{"formula": "Zn₄Cu", "sg": "I4/mmm, #139", "case": "with the lattice vectors of Pt₄Cu", "xc": "BEEF-vdW", "DOS within ~0.2 eV of E_F [states/eV per atom]": 0.311}
{"formula": "HfAlC₂", "sg": "P4/mmm, #123", "xc": "AM05", "DOS within ~0.2 eV of E_F [states/eV per atom]": 0.588, "average electron speed at the Fermi level [10⁵ m/s]": 4.483}